the gas-phase reaction Si(NHiPr)(OMe)3 → SiH(OMe)3 + HN=CMe2
functional: transition-state theory on PBE0-D3(BJ)
remark: not checked against measurements
log10 of the high-pressure rate constant in s⁻¹ (200 °C): -20.2
log10 of the high-pressure rate constant in s⁻¹ (300 °C): -14.4
log10 of the high-pressure rate constant in s⁻¹ (400 °C): -10.4